1. P replacing one Si atom near the interface of the SiO₂/Si(001) stack after H addition, 7.8 angstroms inside the silicon from interface 1: r2SCAN (remark: one site in one model; the passivant doesn't stay bonded at the defect; this method missed its lab check) d(Si-H), q = 0 1.622 Å, Si-H stretch harmonic vibrational frequency in the 0 charge state 1355 cm-1, Si-D stretch frequency in the harmonic approximation, charge state 0 975 cm-1, anharmonic Si-D LVM wavenumber, q = 0 909 cm-1